Simulation summary

Formula; Case; Method; Shortest distance from the molecule's H to the surface's Ru [angstrom]; Height of the precursor's Ru relative to the undisturbed layer's topmost non-H atom [angstrom]; Bader net charge of the adsorbate [e]
bare Ru(0001) surface; "bis(ethylcyclopentadienyl)ruthenium adsorbed on a full inhibitor layer of pyridine (bound by pyridine → pyridine*; 2.5 per nm²), less one molecule per cell,, cell footprint 1.57 nm²"; r²SCAN+rVV10; 2.67; 2.2; -0.07